Computed values

Crystal & Functional & Remark & Defect segregation energy with respect to bulk NiSi2 (negative = bound) [eV] \\
\hline
diffusion of the pair of substitutional Al and a vacancy on Si sites along the Σ11 (113)[1-10] symmetric tilt grain boundary in fluorite NiSi2 & r2SCAN & not checked against measurements & -0.54 \\